DFT results

crystal	space group	system	experiment	functional	remark	result
the Σ67 (972)[-111] symmetric tilt grain boundary in bcc Mo	-	-	-	RPBE	not checked against measurements	work of separation, W_sep 3.76 J/m2
the gas-phase reaction SbH2(NiPr2) → SbH + HNiPr2	-	-	-	ωB97M(2)//PBE0-D3(BJ)	not checked against measurements; the products need a change of spin	enthalpy of activation, ΔH‡, at T = 298 K for one step 161.1 kJ/mol
B at the Σ11 (113)[1-10] symmetric tilt grain boundary in fcc Cu	-	one solute atom per 0.85 nm²	-	DFT (r2SCAN)	only its sign was checked against measurements	effect of solute on work of separation, per solute atom, Rice-Wang (positive = cohesion-enhancing, negative = embrittling), without solute rearrangement to other surface sites 0.35 eV; areal change in separation energy caused by the solute, with no solute rearrangement to other sites on the fracture surface 0.07 J/m2
non-crystalline Si₃N₄ with 4.3 surface NH₂ and 4.3 surface NH per square nanometer	-	reaction [CH3O3S]* + HfCl4 → Cl* + [CH3O3S]HfCl3 at a full inhibitor layer of methanesulfonic acid (bound by MeSO3H + NH2* → CH3SO3* + NH3; 3.4 per nm²), 1.16 nm² periodic slab, gas held at 10 Pa	-	transition-state theory on optB88-vdW//r²SCAN+rVV10	not checked against measurements; its edge-sharing tetrahedra may be unusually reactive; one patch of a glass that a learned potential made; the slab has a lower form; with estimated vibrations	EA (Arrhenius) for volatile product desorption at 250 °C 1.13 eV; log10 k_des (k_des in s⁻¹) for the gaseous product at 250 °C 8.5
gas-phase oxidative addition of H₂O to Pt(PF₃)₃ to form PtH(OH)(PF₃)₃	-	-	-	ωB97X-D3(BJ)	a species has a lower, rearranged form	entropy of reaction at 298 K and 1 bar -139.5 J/(mol K); ZPE contribution to the enthalpy of reaction 2.6 kJ/mol
[Cu(CHN₄)(H₂O)₂](aq)	-	T-shaped, singlet, ligand bound by 1 ring N; ligand, in any protonation state: tetrazolate	-	ωB97M-V/SMD//B3LYP-D4 with 12 explicit outer waters	-	total IAO charge of the explicit outer hydration shell -0.08 e
Si(100)-(2×1)-H phase with all dimers doubly occupied as H–Si–Si–H	-	band of the symmetric Si-Cl stretch of Cl bonded to Si (mixed with the Si-Si stretch of Si bonded to C, two Cl and Si; one mode per cell) at the reacting site after the step Si-H* + Si(nPr)Cl3 → Si-Si(nPr)Cl2* + HCl, in-plane cell area of 1.2 nm²	-	r²SCAN+rVV10	not checked against measurements; this method's intensities are noisy on Si and Ge, and weak ones by twofold or more; the product may have lower forms	out-of-plane IR intensity per cell 13 km/mol
4H-SiC	P63mc	interstitial Ti, 4H polytype, charge +3, spin 1/2, about Cs symmetry, nucleus: C with 4 Si at 1.84 to 1.89 Å, 3.92 Å from the atom with the most spin	-	hybrid DFT (HSE06)	-	carbon-13 contact hyperfine coupling 10.9 MHz; axial component b of the carbon-13 hyperfine tensor (A∥ = a + 2b) 1.30 MHz; atomic spin population (Voronoi partitioning) 0.011 electrons; s-orbital spin population in the atom's PAW sphere 0.002 electrons; site-projected net spin of p character (PAW sphere) 0.006 electrons
gas-phase reaction Hf(MeCp)(NEtMe)3 → Hf(MeCp)(NEtMe)2 + NEtMe	-	-	-	a collision-limit estimate on r²SCAN-D4//PBE0-D3(BJ)	not checked against measurements	upper-limit estimate of log10(k∞ / s⁻¹) at T = 200 °C -17.3; upper-limit estimate of log10(k∞ / s⁻¹) at T = 300 °C -10.7; upper-limit estimate of log10(k∞ / s⁻¹) at T = 400 °C -6.0
aqueous cleavage of the Si-N bond of Si(SiH3)(NH2)2-NHSiH3 (a cluster model of silicon-rich nitride) by water	-	associative pathway in pure water, 3 extra explicit H2O	-	ωB97M-V/SMD//B3LYP-D4	this method missed its lab check; ωB97M-V's Si-N barriers are far below those from measured etch rates	Gibbs free energy barrier at 25 °C (largest rise from the reactants or any preceding minimum) 73.4 kJ/mol; log₁₀(k_TST/s⁻¹) per bond (pure H₂O, 25 °C) -0.1
clean Si(001) (2×1) with two atomic layers of Ge on top	-	reaction AsH3(g) → AsH2* + H* (dissociative adsorption) at the two atoms of one dimer (bare Ge and bare Ge), A = 2.36 nm² per surface cell	-	r²SCAN+rVV10	-	new As-Ge bond length in the product 2.44 Å; new H-Ge bond length in the product 1.54 Å
geminal-silanol-terminated α-quartz SiO₂(0001) (9.7 OH nm⁻²)	-	etch step (*O)SiF3 + NH3(g) → *OH + SiF3(NH2)(g) (NH3 breaking the last Si-O back bond; once the site has reacted with 1 HF), simulation cell of 1.44 nm²	-	rev-vdW-DF2//r²SCAN+rVV10	r2SCAN+rVV10 missed its lab check on barriers; a higher saddle may lie on the way	activation energy from the adsorbed state 1.21 eV; transition-state energy minus the sum of the isolated reactant energies 0.44 eV; Ea,rev (from an intermediate) 0.67 eV
gaseous TiOF2	-	name: difluorooxotitanium	-	ωB97X-D3(BJ)	-	Ti partial atomic charge (Hirshfeld) 0.93 e; O partial atomic charge (Hirshfeld) -0.38 e; per-atom F Hirshfeld charge -0.28 e
polar Pca2₁ phase of HfO₂ with 3.12 cat.% In and 3.12 cat.% Ta	-	zero external stress, one Hf₃₀InTaO₆₄ SQS supercell, one domain, index 1 for the long axis and 3 for the polar axis, pointing along P relative to fluorite	-	r²SCAN+rVV10	not checked against measurements	stress-form piezoelectric constant (e33) -1.40 C/m2; stress-form piezoelectric constant (e31) -1.69 C/m2; stress-form piezoelectric constant (e32) -1.45 C/m2; stress-form piezoelectric constant (e15) -0.24 C/m2; stress-form piezoelectric constant (e24) 0.63 C/m2
VSi₂ (101̄2)	P6₂22	outer planes as cut: VSi/Si/Si2/Si at depths of 0.0/0.4/0.8/1.3 Å	VSi2 (P6222): work function = 3.2 eV (298 K)	RPBE//rev-vdW-DF2	not checked against measurements	vacuum work function 4.3 eV
silicon nitride wet-etch step in which aqueous HF with acetic acid breaks the Si-N bond of the model cluster Si(NHSiH₃)₂F-NHSiH₃	-	3 more waters included explicitly, 1 mol dm⁻³ etchant with its components already associated, proceeds associatively, not by the lowest path found	-	PBE0-D3(BJ)/SMD//B3LYP-D4	this method missed its lab check; ωB97M-V's Si-N barriers are far below those from measured etch rates	Gibbs free energy barrier at 25 °C (largest rise from the reactants or any preceding minimum) 48.9 kJ/mol
zinc-blende GaP	F-43m	Ru on Ga's site, net spin 1 μB at charge 0 and 2 μB at charge -1	-	HISS	the spin is unsure; such values missed their lab check	vertical emission energy for radiative capture of an electron by the defect in charge state 0 0.85 eV; optical ionization energy (vertical) for electron detrapping from charge -1 1.29 eV; vertical emission energy for radiative hole capture at charge state -1 1.25 eV; vertical absorption energy for exciting a valence band electron to the defect at charge 0 1.69 eV
corundum (Al₂O₃)	-	P-on-Al substitution (PAl), defect charge -2, P in a relaxed off-site position, scattering by free carriers excluded, 1e20 defects per cm³	-	PBEsol (partly with r²SCAN force constants) + T-matrix and Boltzmann transport	the same calculation in r2SCAN missed its lab check on dopants that give free carriers; the defect's scattering is probably a little low	κ_lat perpendicular to c at 300 K 25.6 W/(m K); lattice contribution to the thermal conductivity in the c direction at 300 K 25.4 W/(m K)
Al	Fm3̄m	tensile axis ∥ [211], all other σij = 0	-	DFT (r2SCAN)	-	strain perpendicular to both the pulling direction and [011̄] at 1% axial extension -0.3 %; strain perpendicular to both the pulling direction and [011̄] at 2.5% axial extension -0.7 %; strain perpendicular to both the pulling direction and [011̄] at 5% axial extension -1.3 %; strain perpendicular to both the pulling direction and [011̄] at 7.5% axial extension -2.0 %; strain perpendicular to both the pulling direction and [011̄] at 10% axial extension -2.7 %; strain perpendicular to both the pulling direction and [011̄] at 12.5% axial extension -3.5 %
t-BaTiO₃(001) (space group P4mm) between Ni-terminated NiAl(001) electrodes in short circuit	-	abrupt interfaces, CsCl-type NiAl strained to match a single-domain, TiO₂-terminated film of 17 cation planes	-	HSE06 band edges on the r²SCAN+rVV10 line-up	this method missed its lab check; carriers spilled into the film in r2SCAN+rVV10, so barriers and fields reflect a pinned band edge, not the interface	EC − EF at the interface that the polarisation points away from 0.50 eV; electron barrier height for polarization directed toward the interface 0.13 eV; EF − EV at the interface that the polarisation points away from 2.82 eV; hole SBH at the interface on the head side of the polarization vector 3.19 eV
amorphous organosilica (SiCOH) with a quarter of its siloxane linkages replaced by Si-CH₂-Si (represented by Si₃₂C₁₆O₄₈H₃₂)	-	one Xe atom, in the ring of 12 Si, 3 C and 9 O atoms forming one cell's bottleneck, centered 1.57 Å from the closest atom of the undeformed glass, with a closest contact of 2.62 Å between Xe and H	-	PBE0-D3(BJ) on r²SCAN+rVV10 geometries	not checked against measurements; the glass is a bond-switching model	gas permeation barrier, taken as the maximum insertion energy along the easiest path through the glass with respect to the free gas 0.81 eV; diffusion activation energy ED (maximum along the most favourable pathway through the glass, measured from the most stable site) 1.26 eV
surface reaction SiCl₂I₂_ads → SiClI₂_ads + Cl_ads on tetragonal MoSi₂(110) terminated by both Mo and Si atoms	-	-	-	optB88-vdW//rev-vdW-DF2	the same calculation in rev-vdW-DF2 missed its lab check	Ea from the adsorbed reactant 0.29 eV; transition-state energy relative to the gas-phase reactant -2.50 eV
clean (0001) surface of ruthenium	-	(diethylamino)trimethylsilane adsorbed, A = 1.01 nm² per cell	-	RPBE//r²SCAN+rVV10	not checked against measurements	energy of molecular adsorption, with negative values meaning bound 1.16 eV
Ruddlesden-Popper phase Sr₄Ti₃O₁₀	-	(001) film at -1% biaxial strain, space group Cmce, the ideal Ruddlesden-Popper cell's axes a ≤ b	-	r²SCAN+rVV10	not checked against measurements	lattice parameter a 3.854 Å; unit cell parameter b 3.854 Å; lattice constant c 28.283 Å; V/f.u. 210.09 Å^3; average bond angle at anions shared by neighboring octahedra 175.9 °
elementary step Rh(CH₂CHCH₂)(CO)₂* + H* → Rh(CO)₂* + CH₃CHCH₂* on Rh(211)	-	-	-	rev-vdW-DF2	this method missed its lab check; the saddle is only one stage's, and another may be higher; DFT didn't follow the whole path	activation barrier with respect to the separately adsorbed reactants 0.97 eV
amorphous phase of InGaZnO₄ (270 K/ps quench)	-	O atom (bonded to 2 Ga and 2 Zn; 2.70 Å from the defect) at an O vacancy (charge 0; the missing O was bonded to 1 In and 3 Zn; nearest metals In at 1.4 Å, Zn at 1.7 Å, Zn at 2.1 Å, Zn at 2.4 Å and Ga at 3.7 Å)	-	LAK on r²SCAN geometries	such values missed their lab check; a learned potential made the glass	¹⁷O quadrupolar coupling constant C_Q -2.38 MHz
polar Pca2₁ phase of HfO₂ with 3.12 cat.% La and 3.12 cat.% Ta	-	zero external stress, one Hf₃₀LaTaO₆₄ SQS supercell, one domain, index 1 for the long axis and 3 for the polar axis, pointing along P relative to fluorite	-	DFT (r2SCAN)	not checked against measurements	stress-form piezoelectric constant (e33) -1.39 C/m2; stress-form piezoelectric constant (e31) -2.10 C/m2; stress-form piezoelectric constant (e32) -1.49 C/m2; stress-form piezoelectric constant (e15) -0.32 C/m2; stress-form piezoelectric constant (e24) 0.66 C/m2
V_O near the a-HfO₂/a-InGaZn₄O₇ interface	-	0.9 Å into the amorphous InGaZn4O7 from interface 2, total charge 0, reaction: the O vacancy + H2 → 2 H on its cations	-	RPBE + transition-state theory with a kT/h prefactor	one path at one site in one model; more than one step, with one saddle converged; not checked against measurements	log10 of the ZPE-corrected forward rate constant in s⁻¹ at 125 °C 10.1; log10 of the ZPE-corrected forward rate constant in s⁻¹ at 400 °C 11.5; log10 of the ZPE-corrected reverse rate constant in s⁻¹ at 125 °C 7.2; log10 of the ZPE-corrected reverse rate constant in s⁻¹ at 400 °C 9.8
the gas-phase dissociation PH2(SMe) → PH(SMe) + H	-	-	-	B2GP-PLYP-D3(BJ)//ωB97X-D3(BJ)	not checked against measurements	BDE(0 K) 3.04 eV
gas-phase reaction HN(CH3)2 + Si(OH)3(Si(OH)3) → SiH(OH)3 + Si(OH)3(N(CH3)2)	-	second reactant: a molecular model of an oxygen vacancy, which is an Si-Si bond; surface modeled: silica	-	ωB97M-V//ωB97X-D3(BJ)	-	κ_Eckart (highest TS, 100 °C) 1; κ_Eckart (highest TS, 200 °C) 1; κ_Eckart (highest TS, 300 °C) 1; κ_Eckart (highest TS, 400 °C) 1
Ir(100) slab, initially bare, with H surface coverage of 3.4 atoms per square nanometre	-	reaction 1/2 H2(g) → H(surface), surface area of 1.18 nm² per cell	-	rev-vdW-DF2//r²SCAN+rVV10	r2SCAN+rVV10 missed its lab check	average reaction energy from zero to this coverage -0.66 eV; mean differential reaction energy over the coverage step from 0.9 per nm² to this coverage -0.67 eV
Sn₃Sr	R3̄m	-	-	DFT (r2SCAN)	-	lattice parameter a (hexagonal setting) 6.914 Å; lattice parameter c (hexagonal setting) 34.503 Å